First-principles data

Formula; Symmetry; Method; Result
Ge1 La1 Mg2 Si1; No. 107; r2SCAN; "field gradient Vzz (La) 5.45 ×10²¹ V/m²; field gradient's asymmetry (La) 0.00; quadrupole coupling size (La) 27.1 MHz; highest NQR line (La) 5.81 MHz; field gradient Vzz (Mg) -0.31 ×10²¹ V/m²; field gradient's asymmetry (Mg) 0.88"
Cd1 F6 In1 V1; No. 5; r²SCAN+U; "field gradient Vzz (Cd) 6.12 ×10²¹ V/m²; field gradient's asymmetry (Cd) 0.31; field gradient Vzz (In) -1.05 ×10²¹ V/m²; field gradient's asymmetry (In) 0.20; quadrupole coupling size (In) 19.7 MHz; highest NQR line (In) 3.27 MHz"
Y2CoGeO6; P21/c; r²SCAN+U; "field gradient Vzz (Ge) 2.06 ×10²¹ V/m²; field gradient's asymmetry (Ge) 0.48; quadrupole coupling size (Ge) 9.78 MHz; highest NQR line (Ge) 1.60 MHz"
Ag5 Au6 Sb1; No. 71; r2SCAN; "field gradient Vzz (Sb) 7.79 ×10²¹ V/m²; field gradient's asymmetry (Sb) 0.39; quadrupole coupling size (Sb) 102 MHz; highest NQR line (Sb) 29.8 MHz"
Ca1 F5 Ir1; No. 15; r2SCAN; "field gradient Vzz (Ca) -2.52 ×10²¹ V/m²; field gradient's asymmetry (Ca) 0.32; quadrupole coupling size (Ca) 2.48 MHz; highest NQR line (Ca) 0.527 MHz"
B1 Rh3 Sc1; No. 221; r2SCAN; "field gradient Vzz (Sc) 0.00 ×10²¹ V/m²; field gradient Vzz (Rh) -3.75 ×10²¹ V/m²; field gradient's asymmetry (Rh) 0.00; field gradient Vzz (B) 0.00 ×10²¹ V/m²"
Li6Ni2O7; P-1; r²SCAN+U; "field gradient Vzz (Ni) 4.04 ×10²¹ V/m²; field gradient's asymmetry (Ni) 0.75; quadrupole coupling size (Ni) 15.8 MHz; highest NQR line (Ni) 8.63 MHz"
niccolite (NiAs); -; r2SCAN; "field gradient Vzz (Ni) -2.07 ×10²¹ V/m²; field gradient's asymmetry (Ni) 0.00; quadrupole coupling size (Ni) 8.12 MHz; highest NQR line (Ni) 4.06 MHz; field gradient Vzz (As) 4.49 ×10²¹ V/m²; field gradient's asymmetry (As) 0.00"
Cu1 S4 Sc1 Ti1; No. 74; r2SCAN; "field gradient Vzz (Cu) 0.17 ×10²¹ V/m²; field gradient's asymmetry (Cu) 0.08; quadrupole coupling size (Cu) 0.915 MHz; highest NQR line (Cu) 0.458 MHz; field gradient Vzz (Sc) 0.95 ×10²¹ V/m²; field gradient's asymmetry (Sc) 0.33"
F1 N3 O2 S1; No. 9; r²SCAN+rVV10; "field gradient Vzz (S) -8.76 ×10²¹ V/m²; field gradient's asymmetry (S) 0.86; quadrupole coupling size (S) 14.7 MHz; highest NQR line (S) 8.20 MHz; field gradient Vzz (F) 24.4 ×10²¹ V/m²; field gradient's asymmetry (F) 0.08"
Mg3Au2Zn2; Cmmm; r2SCAN; "field gradient Vzz (Zn) 6.90 ×10²¹ V/m²; field gradient's asymmetry (Zn) 0.01; quadrupole coupling size (Zn) 20.4 MHz; highest NQR line (Zn) 6.11 MHz"
LiCr5S8; Cm; r2SCAN; "field gradient Vzz (Li) 0.14 ×10²¹ V/m²; field gradient's asymmetry (Li) 0.18; quadrupole coupling size (Li) 0.136 MHz; highest NQR line (Li) 0.068 MHz"
Cl6 Mg1 Sc1 Tl1; No. 163; r²SCAN+rVV10; "field gradient Vzz (Tl) -4.58 ×10²¹ V/m²; field gradient's asymmetry (Tl) 0.00; field gradient Vzz (Mg) -0.035 ×10²¹ V/m²; field gradient's asymmetry (Mg) 0.00; quadrupole coupling size (Mg) 0.166 MHz; highest NQR line (Mg) 0.050 MHz"
Ag3 Bi1 S3; No. 148; r2SCAN; "field gradient Vzz (S) -5.06 ×10²¹ V/m²; field gradient's asymmetry (S) 0.55; quadrupole coupling size (S) 8.48 MHz; highest NQR line (S) 4.45 MHz"
Mg1 Se7 Y4; No. 8; r²SCAN+rVV10; "field gradient Vzz (Mg) -0.51 ×10²¹ V/m²; field gradient's asymmetry (Mg) 0.25; quadrupole coupling size (Mg) 2.47 MHz; highest NQR line (Mg) 0.733 MHz"
KTl2In3Br6; C2/m; r²SCAN+rVV10; "field gradient Vzz (K) 1.07 ×10²¹ V/m²; field gradient's asymmetry (K) 0.96; quadrupole coupling size (K) 1.57 MHz; highest NQR line (K) 0.894 MHz; field gradient Vzz (Tl) 7.17 ×10²¹ V/m²; field gradient's asymmetry (Tl) 0.32"
Cl8 Pa1 Rb1 Tl2; No. 10; r²SCAN+rVV10; "field gradient Vzz (Pa) 26.7 ×10²¹ V/m²; field gradient's asymmetry (Pa) 0.45"
Ge1 Pd8 Ti2; No. 71; r2SCAN; "field gradient Vzz (Ti) -2.16 ×10²¹ V/m²; field gradient's asymmetry (Ti) 0.66; quadrupole coupling size (Ti) 12.9 MHz; highest NQR line (Ti) 2.64 MHz; field gradient Vzz (Ge) 6.98 ×10²¹ V/m²; field gradient's asymmetry (Ge) 0.77"
ilinskite (NaCu₅O₂(SeO₃)₂Cl₃); -; r²SCAN+U; "field gradient Vzz (Na) -1.25 ×10²¹ V/m²; field gradient's asymmetry (Na) 0.41; quadrupole coupling size (Na) 3.14 MHz; highest NQR line (Na) 1.61 MHz"
C4 Cd1 Fe3 O12; No. 1; r²SCAN+U; "field gradient Vzz (Cd) -3.65 ×10²¹ V/m²; field gradient's asymmetry (Cd) 0.08"
Co1 Ga1 Ti4; No. 124; r2SCAN; "field gradient Vzz (Ti) 3.30 ×10²¹ V/m²; field gradient's asymmetry (Ti) 0.12; quadrupole coupling size (Ti) 19.7 MHz; highest NQR line (Ti) 4.22 MHz; field gradient Vzz (Co) -2.38 ×10²¹ V/m²; field gradient's asymmetry (Co) 0.00"
Al5 S12 Y3; No. 230; r2SCAN; "field gradient Vzz (Y) -2.71 ×10²¹ V/m²; field gradient's asymmetry (Y) 0.46; field gradient Vzz (S) 4.78 ×10²¹ V/m²; field gradient's asymmetry (S) 0.62; quadrupole coupling size (S) 8.02 MHz; highest NQR line (S) 4.26 MHz"
Ni6 Sb1 Zn1; No. 187; r2SCAN; "field gradient Vzz (Zn) -0.44 ×10²¹ V/m²; field gradient's asymmetry (Zn) 0.41; quadrupole coupling size (Zn) 1.29 MHz; highest NQR line (Zn) 0.376 MHz; field gradient Vzz (Sb) -2.42 ×10²¹ V/m²; field gradient's asymmetry (Sb) 0.32"
HfRh4Ga3; P4/mmm; r2SCAN; "field gradient Vzz (Hf) -3.50 ×10²¹ V/m²; field gradient's asymmetry (Hf) 0.00; quadrupole coupling size (Hf) 285 MHz; highest NQR line (Hf) 61.1 MHz; field gradient Vzz (Rh) -2.24 ×10²¹ V/m²; field gradient's asymmetry (Rh) 0.28"